Calculated properties

At the WC level, tetragonal TiRuCN [No. 123] shows a density of states within about 0.2 eV of the Fermi energy of 0.843 states/eV per atom, an average Fermi velocity of 3.377 10⁵ m/s, a spin polarization near EF of -6.83 % and a maximum local spin moment of 0.166 μB. At the PBE+SOC level, cubic ordered Ta0.5Nb0.5Mo [No. 225] shows a density of states within about 0.2 eV of the Fermi energy of 0.588 states/eV per atom and an average Fermi velocity of 7.905 10⁵ m/s. According to GGA-PBE, hcp Mg [P63/mmc] has a density of states within about 0.2 eV of the Fermi energy of 0.426 states/eV per atom. According to WC, H-phase Ti2AlC ((0001) plane strained biaxially by +1.5%) has a density of states within about 0.2 eV of the Fermi energy of 0.336 states/eV per atom.